First-principles data

crystal & symmetry & case & theory & remark & result \\
\hline
rutile SnO2 & - & +1.5% biaxial strain in the (100) plane, other dimensions held & PET-MAD-S 1.6 (machine-learned potential) & - & energy difference ΔE with respect to the unstrained lattice 7.987 meV atom⁻¹; direction-averaged in-plane stress σip (positive for tension) 6.795 GPa \\
tetragonal CdGa2O4 & P-42m, No. 111 & - & B3LYP & - & minimum optical phonon frequency ω_min at the Γ point (imaginary modes negative) 93.12 cm⁻¹ \\
cubic CrCo3 & Pm-3m, No. 221 & - & rSCAN & - & formation enthalpy 0.31 eV/atom \\
tetragonal LaZnGe & P4/nmm, No. 129 & - & HSE06 & - & average volume per atom 24.4 A^3/atom \\
triclinic BeAl2TeSe3 & P1, No. 1 & - & r2SCAN & - & density ρ 4.203 g/cm³; ⟨dNN⟩ 2.340 Å; lattice parameter a 5.507 Å; unit cell dimension b 5.531 Å; length of lattice vector c 6.689 Å; mean Te–neighbor distance (3 nearest neighbors) 2.557 Å \\
cubic TiVZn4 & F-43m, No. 216 & - & MACE-MPA-0 (machine-learned potential) & not the ground state & K0 125 GPa \\
rhombohedral Be3Zn2SeTe4 & R3m, No. 160 & -2.25% uniaxial strain along [11-20], other dimensions held & PBEsol & - & calculated bandgap 1.11 eV \\
InAl4P3As2 & I-4m2 & - & r2SCAN+SOC & - & average electron effective mass 0.39 m₀ \\
hexagonal PtNi5 & P-6m2, No. 187 & +0.75% biaxial strain in the (0001) plane & r2SCAN & - & average volume per atom 11.8 A^3/atom \\
tetragonal CaAu2InS4 & I-42m, No. 121 & - & r2SCAN & - & formation enthalpy -0.79 eV/atom \\
Ti3TaIn2 & P4/mmm & at 7.5 GPa & PBEsol & without LO-TO splitting & maximum zone-center phonon frequency (no LO-TO splitting) 268 cm⁻¹ \\
trigonal K4SeSO6 & P3m1, No. 156 & -1% biaxial strain in the (0001) plane & LDA & - & average volume per atom 16.7 A^3/atom \\